Ge on C's site next to O on C's site in C (space group Fd-3m) (charge -1, spin 1/2, about C1 symmetry, nucleus: C with 1 O at 1.31 Å and 3 C at 1.50 to 1.53 Å, 3.03 Å from the atom with the most spin) was studied in DD-PBE0 on HSE06 geometries, where its ¹³C Fermi contact term a equals 26.0 MHz, its b(¹³C) (where A∥ = a + 2b) equals 4.55 MHz and its local spin population from Voronoi analysis equals 0.030 electrons.

Within PBEsol on HSE06 geometries, a scandium substitutional on silicon complexed with a fluorine substitutional on carbon in 4H-carborundum (4H polytype, charge -1, spin 1/2, on the hexagonal site of Si and the quasi-cubic site of C, about Cs symmetry, nucleus: C with 4 Si at 1.84 to 1.90 Å, 3.55 Å from the atom with the most spin, mean of 2 alike) is found to have a ¹³C Fermi contact term a of 8.63 MHz, a b(¹³C) (where A∥ = a + 2b) of 2.30 MHz and a local spin population from Voronoi analysis of 0.025 electrons.